{"formula": "amorphous SiO2 with 4.1 OH per nm²", "case": "reaction O-H* + Ru(EtCp)(NC4H4) → O-Ru(EtCp)* + pyrrole (Ru(EtCp)(NC4H4) = (ethylcyclopentadienyl)(pyrrolyl)ruthenium), 1.45 nm² cell, gas at 10 Pa", "xc": "transition-state theory on rev-vdW-DF2//r2SCAN+rVV10", "remark": "this method missed its lab check on sticking probabilities; a lower path may exist; an upper limit; one patch of a glass that a learned potential made; the slab has a lower form", "log10 of the net rate per site in s⁻¹, ignoring competing reactions (150 °C)": -4.3, "log10 of the net rate per site in s⁻¹, ignoring competing reactions (250 °C)": -1.5, "log10 of the net rate per site in s⁻¹, ignoring competing reactions (350 °C)": -0.7, "log10 of the net rate per site in s⁻¹, ignoring competing reactions (450 °C)": -0.2}